Pt substituting for Mo in MoB (C2/c) (1 in 14) was studied in DFT-PBEsol, where its N(E) within ~0.4 eV of E_F equals 0.438 states/eV per atom.
Within DFT (r2SCAN), a neutral iridium-on-chromium antisite defect (IrCr) in CrIr2Rh intermetallic (P4/mmm, tetragonal) (supercell size: 32 atoms) is found to have a N(E) within ~0.4 eV of E_F of 0.812 states/eV per atom, a spin polarization ratio near the Fermi energy of 27.81 %, a total magnetic moment per cell of 11.69 μ_B and a largest on-site spin moment of 2.620 μ_B.
Gold on the platinum site (AuPt) (next to 8 Pt and 4 W) in WPt6Ni intermetallic (P4/mmm, tetragonal) (on 1 of 24 sublattice sites) was studied in DFT-PBEsol, where its N(E) within ~0.4 eV of E_F equals 1.067 states/eV per atom, its spin polarization ratio near the Fermi energy equals -15.72 %, its total magnetic moment per cell equals 2.594 μ_B and its largest on-site spin moment equals 0.433 μ_B.
A neutral Zn vacancy in SrAg2Zn (R3m) (32-atom cell) was studied in HISS, where its N(E) within ~0.4 eV of E_F equals 0.383 states/eV per atom.
Ga substituting for Sn in LaRhSn (P31m) (1 in 9) was studied in DFT-PBEsol, where its N(E) within ~0.4 eV of E_F equals 0.620 states/eV per atom.
Within r²SCAN+SOC, P substituting for As in Sc3AsS2 (P-3m1) (1 in 4) is found to have a N(E) within ~0.4 eV of E_F of 0.437 states/eV per atom.
Within hybrid DFT (HSE06), Zn substituting for Sn (site 3 of 3) in Au5InSn6 (P-3m1) (1 in 18) is found to have a N(E) within ~0.4 eV of E_F of 0.308 states/eV per atom.
Mg7Au2In intermetallic (I4/mmm, tetragonal) was studied in DFT (r2SCAN), where its N(E) within ~0.4 eV of E_F equals 0.365 states/eV per atom.
InAl2 intermetallic (P-3m1, trigonal) was studied in DFT (r2SCAN), where its N(E) within ~0.4 eV of E_F equals 0.393 states/eV per atom.
Within DFT (r2SCAN), CaNiGa4 intermetallic (Pmma, orthorhombic) is found to have a N(E) within ~0.4 eV of E_F of 0.289 states/eV per atom.
Within DFT-PBEsol, Zr4Ir4Si3Ge (Pm, monoclinic) is found to have a N(E) within ~0.4 eV of E_F of 0.536 states/eV per atom, a G_H of 113.7 GPa, a Young's modulus (Voigt–Reuss–Hill average) of 289.7 GPa, a frequency of the highest optical mode at Γ in the computed cell of 399.8 cm⁻¹, an energy of mixing ΔE_mix (reference states: ZrIrGe and ZrIrSi, both in space group Pnma) of -1.646 meV atom⁻¹ and a Hill-averaged Poisson ratio of 0.274.
A neutral Ag-on-Au antisite (next to 6 Ba and 1 Pd) in Ba6PdAu2Ag (R3) (30-atom cell) was studied in vdW-DF-cx, where its N(E) within ~0.4 eV of E_F equals 0.599 states/eV per atom.
Scandium on the hafnium site (ScHf) in HfPtAl intermetallic (P-62c, hexagonal) (on 1 of 12 sublattice sites) was studied in DFT-PBEsol, where its N(E) within ~0.4 eV of E_F equals 0.421 states/eV per atom.
A neutral C interstitial in Pt6ZnSb (P4/mmm) (32-atom cell) was studied in DFT (r2SCAN), where its N(E) within ~0.4 eV of E_F equals 0.380 states/eV per atom.
Within DFT (r2SCAN), a neutral titanium vacancy (VTi) (site 3 of 3) in zirconium titanium niobium nitride (Zr2Ti3NbN6) (Pm, monoclinic) (supercell size: 24 atoms) is found to have a N(E) within ~0.4 eV of E_F of 0.340 states/eV per atom.
Within vdW-DF2, a neutral rhodium vacancy (VRh) (site 1 of 2) in Y4Rh3Au intermetallic (P4/mmm, tetragonal) (supercell size: 32 atoms) is found to have a N(E) within ~0.4 eV of E_F of 0.634 states/eV per atom.
Within r²SCAN+SOC, cadmium on the gold site (CdAu) in CaPdAu intermetallic (C2/m, monoclinic) (on 1 of 12 sublattice sites) is found to have a N(E) within ~0.4 eV of E_F of 0.346 states/eV per atom.
TiIr6Rh intermetallic (Fm-3m, cubic) was studied in DFT-PBEsol, where its N(E) within ~0.4 eV of E_F equals 0.841 states/eV per atom.
Si substituting for Al (next to 6 Al, 2 Cu and 6 Ru) in Ru5CuAl6 (C2/m) (1 in 12) was studied in r²SCAN+SOC, where its N(E) within ~0.4 eV of E_F equals 0.389 states/eV per atom.
A neutral sulfur vacancy (VS) (next to 1 Ag and 3 Ni) in nickel silver sulfide (Ni6AgS8) (R-3, rhombohedral) (supercell size: 30 atoms) was studied in DFT (r2SCAN), where its N(E) within ~0.4 eV of E_F equals 0.538 states/eV per atom.
V3Cr3Mn2 (Pmmm) was studied in hybrid DFT (HSE06), where its N(E) within ~0.4 eV of E_F equals 0.424 states/eV per atom.
Within r²SCAN+rVV10, manganese rhodium selenide (Mn2RhSe4) (P1, triclinic) is found to have a N(E) within ~0.4 eV of E_F of 0.383 states/eV per atom, a spin polarization ratio near the Fermi energy of -32.80 % and a largest on-site spin moment of 4.293 μ_B.
A neutral lanthanum vacancy (VLa) (next to 1 La, 12 Rh and 3 Sr) in SrLa3Rh8 intermetallic (R3m, rhombohedral) (supercell size: 36 atoms) was studied in DFT (r2SCAN), where its N(E) within ~0.4 eV of E_F equals 0.830 states/eV per atom.
A neutral gallium-on-ruthenium antisite defect (GaRu) in RuPdGa2 intermetallic (Fm-3m, cubic) (supercell size: 32 atoms) was studied in MS0, where its N(E) within ~0.4 eV of E_F equals 0.423 states/eV per atom.